Computed values

compound	space group	measured	method	result
tetragonal Ru2LaP2	I4/mmm, no. 139	-	PBE	total magnetic moment per atom 0.00 μB/atom
monoclinic FeTl3Na4O8	C2/m, no. 12	-	r2SCAN+U	total magnetic moment per atom 0.00 μB/atom
monoclinic Bi2Y4O9	C2/m, no. 12	-	r²SCAN	volume 14.6 A^3/atom
orthorhombic indium oxide hydroxide	Pmn2_1, no. 31	density 6.25 g/cm³ (X-ray density)	optB86b-vdW	theoretical density 6.04 g/cc; decomposition energy ΔEd (compound minus competing phases) -10 meV per atom
monoclinic TiMg3SrN4	Cm, no. 8	-	r²SCAN	formation energy from the elements -1.23 eV/atom
tetragonal NbTiSrKO6	P4mm, no. 99	-	r²SCAN	theoretical density 4.82 g/cc; cohesive energy 6.19 eV/atom
cubic ReRb2Cl6	Fm-3m, no. 225	-	r2SCAN+rVV10	modulus of rigidity (G) 11 GPa; Young's modulus 27 GPa
bilayer nickelate La-326	-	-	PBE	total magnetic moment per atom 0.09 μB/atom
monoclinic ZnPbRb2Br6	C2/m, no. 12	-	HSE06	calculated energy gap 3.54 eV
Mn(SO4)(OH)	C2/c	-	PBE+U	theoretical density 2.96 g/cc
tetragonal FeCs2F5	P4/mmm, no. 123	-	r2SCAN+U	total magnetic moment per atom 0.00 μB/atom
orthorhombic Ti5Hf7Sb4As2	Immm, no. 71	-	r²SCAN	formation energy from the elements -0.68 eV/atom
tetragonal Li2GeVO5	P4/nmm, no. 129	-	PBEsol	maximum magnetic moment on an individual atom 0.66 μB; μ_0M_s 0.00 T; energy by which FM order is favored over the best competing order -1 meV per magnetic atom
EuHg2Bi	Fm-3m	-	r2SCAN+rVV10	maximum magnetic moment on an individual atom 6.89 μB; μ_0M_s 0.76 T; magnitude of the spin polarization at the Fermi level 10 %; energy by which FM order is favored over the best competing order 8 meV per magnetic atom
hexagonal Bi2Sn5Ni3Cs2	P6/mmm, no. 191	-	a learned potential, which relaxed it where DFT didn't	MLIP equilibrium volume V0 29.81 A^3/atom; MLIP formation energy of the MLIP-relaxed structure -0.282 eV/atom; energy relative to competing phases after MLIP-only relaxation 58 meV per atom
SrAu3In3	Pmmn	-	r²SCAN	total magnetic moment per atom 0.00 μB/atom